DFT results

compound	symmetry	method	Debye temperature ΘD from the average sound velocity [K]
orthorhombic MgSiPAs	No. 24	PBEsol	372.6
monoclinic LaInZnTe3	No. 11	HSE06	151.8
orthorhombic Fe3Ni5	No. 65	MEAM (force field)	460.1
Rh3Pt7	C2/m	PBEsol	318.1
InGa4As4Sb	Cm	PBEsol	291.7
monoclinic Pd2NiTe4	No. 12	PBEsol	223.3
monoclinic Y3Ga2Ge2	No. 12	HSE06	352.8
tetragonal ordered KI0.5Cl0.5	No. 123	r2SCAN	170.5